RuCo2NiSi8 in Cm by PET-OMat-S (machine-learned potential) => modulus of rigidity (Hill average) 39.33 GPa, VRH Young's modulus 108.8 GPa, ν_H 0.383, polycrystalline longitudinal sound velocity 6.366 km s⁻¹, shear sound speed (polycrystalline) 2.774 km s⁻¹, θ_D from the mean sound velocity 390.8 K
TiCoAl2 in Pmn2_1 by PET-OMat-S (machine-learned potential) => modulus of rigidity (Hill average) 42.59 GPa, VRH Young's modulus 114.9 GPa
ordered Mg0.75Hg0.25O in Cmmm by DFT-PBE => modulus of rigidity (Hill average) 55.53 GPa, VRH Young's modulus 147.0 GPa
VMo2C3 in P-6m2 by SevenNet-l3i5 (machine-learned potential) => modulus of rigidity (Hill average) 159.6 GPa, VRH Young's modulus 415.3 GPa, elastic stiffness constant C11 537.1 GPa, elastic stiffness constant C12 270.2 GPa, elastic stiffness constant C13 184.1 GPa, elastic stiffness constant C33 801.8 GPa